Simulation summary

[r²SCAN] amorphous 1:3:2 indium-gallium-zinc oxide, O atom (bonded to 1 In and 3 Zn; 3.24 Å from the defect) at interstitial H (charge -1; as a hydroxyl; nearest metals Ga at 2.4 Å, Zn at 2.6 Å, In at 3.0 Å, Ga at 3.1 Å and Zn at 3.3 Å) (remark: not checked against measurements; a learned potential made the glass; metals trap two of the electrons, and in HSE06 such forms are almost never as stable as charge +1; includes a lasting rearrangement of the glass; without the cell's charged background, about 0.2 eV higher per unit of positive charge; with the core hole its sign may differ): initial-state O 1s binding-energy shift (relative to its element's mean in the defect-free film) = -0.33 eV, initial-state O 1s binding-energy shift (relative to the same atom without the defect) = -0.24 eV
[RPBE//r²SCAN+rVV10] Ru(0001) with 6.0×10¹⁴ Cl/cm² on its terrace, etch step *RuCl3 + *Cl → RuCl4(g) (the Ru is an adatom, and takes Cl from the terrace), A = 1.01 nm² per surface cell (remark: not checked against measurements): reaction energy (to the adsorbed products, before desorption) = -0.36 eV
[r²SCAN+rVV10] a free-standing (100) film of 3 cation layers cut from brookite (Pbca) TiO2, indexed on a 9.2 × 5.4 × 5.1 Å cell, bare (remark: this method missed its lab check): change from the bulk in the spacing between cation layers 1 and 2 (counted from the face with the higher vacuum level) = -0.8 %, change from the bulk in the spacing between cation layers 2 and 3 (counted from the face with the higher vacuum level) = -4.9 %
[RPBE on r²SCAN geometries] ZrB2 in #191, neutral Zr vacancy defect (remark: not checked against measurements; may not be converged with the cell's size): formation energy (against bulk Zr) = 5.01 eV
[transition-state theory on r²SCAN on r²SCAN+rVV10 geometries] amorphous SiCN:H with a hydrogen content of 21 at.% (simulation cell Si46N32C26H28), one NH3 molecule (remark: not checked against measurements; the glass is a bond-switching model; may hold only below about 10^0 Pa; for the intact gas, which may also react with the glass; uncertain by an order of magnitude or more; a real film may be far more permeable; in some cells one of the path's saddles is unconfirmed, so the barrier may be too low, or a lower path may be missing, or counted from a lower form of the glass): log10 of the permeability in mol/(m s Pa) (dilute gas, 25 °C, median over 5 cells) = -54.0
[r²SCAN+rVV10] Sc-doped wurtzite AlN with Sc on 27.1% of cation sites, stress-free, one Al35Sc13N48 SQS, most favourable unconstrained ferroelectric reversal path identified in a cell of 48 f.u. (remark: not checked against measurements): switching barrier = 73.4 meV per formula unit
[r²SCAN] amorphous InGaZnO4 generated with a cooling rate of 270 K/ps, O atom (neighbours Ga at 2.04 Å (which has 5 O), Zn at 2.10 Å (5 O), In at 2.25 Å (5 O), In at 2.29 Å (5 O); 3.76 Å from the defect) at an O vacancy holding one H (charge -1; as H on metal; the missing O was bonded to 2 In and 2 Zn; nearest metals Zn at 1.9 Å, In at 2.0 Å, In at 2.5 Å, Zn at 2.8 Å and In at 3.5 Å) (remark: not checked against measurements; a learned potential made the glass; metals trap two of the electrons, and in HSE06 such forms are almost never as stable as charge +1; includes a lasting rearrangement of the glass; without the cell's charged background, about 0.2 eV higher per unit of positive charge; with the core hole its sign may differ): initial-state O 1s binding-energy shift (relative to its element's mean in the defect-free film) = -0.36 eV, initial-state O 1s binding-energy shift (relative to the same atom without the defect) = -0.35 eV
[LDA on r²SCAN geometries] Ti in #194, (10-12) coherent twin boundary (remark: not checked against measurements): fault energy = 322 mJ/m²
[HSE06] Mo2Ni6P3 in Pmmn, r2SCAN structure, axes a < c < b: mean Fermi velocity = 2.70 ×10⁵ m/s
[HSE06] hexagonal La2O3 in #164, interstitial O paired with the H interstitial, charge 0, spin 1/2, about Cs symmetry, nucleus: O with 1 O at 2.02 Å and 4 La at 2.32 to 2.54 Å, with the most spin (remark: this charge is never the stable one): principal ¹⁷O hyperfine value (smallest in size) = -19.2 MHz, principal ¹⁷O hyperfine value (middle in size) = -20.1 MHz, principal ¹⁷O hyperfine value (largest in size) = -263 MHz, core-polarization part of the isotropic ¹⁷O hyperfine coupling = 70.6 MHz
[transition-state theory on ωB97M-V//r²SCAN+rVV10] amorphous Si3N4 with 4.3 NH2 and 4.3 NH per 100 Å² of surface, imidazole adsorbed, in-plane cell area 1.16 nm², pressure of the gas 10 Pa (remark: not checked against measurements; one patch of a glass that a learned potential made; the slab has a lower form): log10 of the equilibrium fractional coverage by the intact molecule, ignoring reactions (250 °C) = -4.6
[r²SCAN on r²SCAN+rVV10 geometries] pristine Mo(110), F atom (bonded to B, and to Mo of the surface; one of 3 alike) of intact adsorbed BF3, adsorbed at a surface density of 0.89 × 10¹⁴ per cm²: Bader charge of F (ground state) = -0.85 e, Bader charge of F (with the core hole, counting its charge) = -0.09 e, adsorbate's gain of Bader electrons with the core hole (which overstates the charge transfer) = 0.50, range of the initial-state F 1s shifts over the like atoms (highest less lowest) = 0.22 eV
[PBEsol] wurtzite GaN with 2.08% of the anions replaced by As, variable-cell relaxation to zero stress, Ga48N47As supercell, single-domain state (remark: not checked against measurements): piezoelectric constant e33 = 0.71 C/m², piezoelectric constant e31 = -0.40 C/m², piezoelectric constant e15 = -0.28 C/m², piezoelectric constant e31,f of a clamped film = -0.57 C/m²
[optB88-vdW//rev-vdW-DF2] cyclo[CH2CH2CH2CH2CH] adsorbed on Ir(111) (remark: the same calculation in rev-vdW-DF2 missed its lab check): formation energy (against CH4(g) and H2(g)) = 3.18 eV
[r²SCAN+rVV10] SiO2 glass with six Si atoms per OH group (represented by Si36O75H6), one NH3 molecule, guest stationary in the most stable position of one cell, its centre 1.99 Å from the nearest atom of the empty glass, nearest guest–host pair N–H at 1.57 Å (remark: the glass is a bond-switching model): harmonic wavenumber of the guest with the glass held still (highest mode) = 3570 cm-1, harmonic wavenumber of the guest with the glass held still (2nd highest mode) = 3540 cm-1, harmonic wavenumber of the guest with the glass held still (3rd highest mode) = 3430 cm-1, harmonic wavenumber of the guest with the glass held still (4th highest mode) = 1640 cm-1, harmonic wavenumber of the guest with the glass held still (5th highest mode) = 1630 cm-1, harmonic wavenumber of the guest with the glass held still (6th highest mode) = 1160 cm-1
[PBEsol] Cu in #225, random substitution of copper by aluminum, 2.9 defects per 100 lattice sites: shortest distance from Al to the nearest Al = 2.70 Å, shortest distance from Al to the nearest Cu = 2.47 Å, shortest distance from Cu to the nearest Cu = 2.48 Å